With DFT (r2SCAN), we obtain for the (100) surface of MgNi2P2 (I4/mmm) (7.6 Å film) a surface energy of 1.17 J m-2.

Calculations on As_i^{×} in NaBeAs (P6_3/mmc, hexagonal) (54-atom supercell, elemental reference states) with DFT (PBEsol) yield a formation enthalpy of 1.49 eV.

With SOGGA11, we obtain for V_Y^{×} (next to 2 Pt and 14 Zn) in Y3Pt2Zn9 (C2/m, monoclinic) (28-atom supercell, elemental reference states) (remark: doubtful: it includes the strain energy of another functional's geometry) a formation enthalpy of 2.91 eV.

Calculations on an isolated sheet of Ca3Cu2O4Br2 (I4/mmm, tetragonal) (2 layers thick) with rVV10 yield a density of states within about 0.2 eV of the Fermi energy of 0.152 states/eV per atom.

Calculations on a neutral Pb-on-Cd antisite (next to 2 Se and 2 Te) in PbCd3Se3Te (Pmm2) (32-atom cell, from the pure elements) with hybrid DFT (HSE06) yield a formation enthalpy of 1.06 eV.

Calculations on a neutral Zr vacancy in ZrPdNiSn (F-43m) (32-atom cell) with DFT (r2SCAN) yield an average outward relaxation of the first-neighbor shell around the defect of 0.122 Å and a displacement d_max of the most displaced host atom of 0.171 Å.

With DFT (PBEsol), we obtain for a (001) slab of PtSi2 (Pnnm, orthorhombic) (film thickness 12.5 Å) a calculated bandgap energy of 0.00 eV.

Calculations on N_O in Ba2ScBiO6 (R-3, rhombohedral) (substitution level 1/18) with DFT (r2SCAN) yield a ΔE_sub of 5.14 eV.

Calculations on In2Sb2TeS5 (Cm) with r2SCAN+D3(BJ) (remark: doubtful) yield a directionally averaged hole effective mass (harmonic mean) of 0.660 m_0.

Calculations on the (11-20) surface of CaPtAs (P-6m2) (4.2 Å film) with DFT-LDA yield a density of states within about 0.2 eV of the Fermi energy of 0.680 states/eV per atom.

Calculations on Cs2CuMnI3Cl3 (Fmm2, orthorhombic) with DFT (r2SCAN) (remark: doubtful: the cell and its end members may not have kept one structure) yield an alloy formation enthalpy from the I4/mmm parent compounds Cs2CuMnCl6 and Cs2CuMnI6 of 13.05 meV atom⁻¹.

With DD-RSH-CAM, we obtain for V_F^{×} in MoZnInF6 (P312, trigonal) (27-site supercell) (remark: doubtful) a calculated largest gap near EF of 3.238 eV.

With r2SCAN+rVV10, we obtain for V_Ni^{×} in Zr2Ni2Sn (P4_2/mnm, tetragonal) (40-site supercell) a density of states within about 0.4 eV of the Fermi energy of 0.528 states/eV per atom.

With OFR2, we obtain for Fe3CoSn4 (Im-3m, cubic) (remark: not the ground state; doubtful: it includes the strain energy of another functional's geometry) a formation enthalpy of 0.31 eV atom⁻¹.

With DFT (r2SCAN), we obtain for V_Hf^{×} (site 2 of 2) in MgHf4In5 (P4/mmm, tetragonal) (40-atom supercell, elemental reference states) a formation enthalpy of 1.05 eV.

Calculations on Ge2Te3 (R-3m, rhombohedral) with DFT-LDA yield a density of states within about 0.2 eV of the Fermi energy of 0.553 states/eV per atom.

Calculations on L12 VPd3 with BEEF-vdW yield a density of states within about 0.2 eV of the Fermi energy of 1.222 states/eV per atom, an average electron speed at the Fermi level of 2.150 10⁵ m/s, a spin polarisation in the vicinity of the Fermi level of 87.48 % and a maximum local spin moment of 1.420 μ_B.

With HISS, we obtain for the (100) surface of Ta2NbWRu2 (Cmmm) (6.7 Å film) a calculated bandgap energy of 0.00 eV.

With HISS, we obtain for a (10-10) slab of V2ZnN (P6_3/mmc, hexagonal) (film thickness 12.4 Å) a density of states within about 0.2 eV of the Fermi energy of 0.390 states/eV per atom.

With BEEF-vdW, we obtain for In_Ge (site 5 of 8) in Sn3Ge8Si3 (Cm, monoclinic) (substitution level 1/16) a density of states within about 0.4 eV of the Fermi energy of 0.147 states/eV per atom.

Calculations on a neutral H interstitial in Ta2AlC (R3m) (28-atom cell) with DFT (PBEsol) yield a density of states within about 0.4 eV of the Fermi energy of 0.309 states/eV per atom.

With DFT-LDA, we obtain for Mg3Zn8Ga (Cm, monoclinic) a density of states within about 0.4 eV of the Fermi energy of 0.272 states/eV per atom.

Calculations on a (10-10) slab of Ru3Co (P6_3/mmc, hexagonal) (film thickness 13.7 Å) with DFT (PBEsol) yield a density of states within about 0.2 eV of the Fermi energy of 1.252 states/eV per atom, a spin polarisation in the vicinity of the Fermi level of 3.06 % and a maximum local spin moment of 0.854 μ_B.

Calculations on the (110) surface of YFeF6 (Fm-3m) (8.7 Å film) with LDA+U yield a maximum local spin moment of 4.256 μ_B.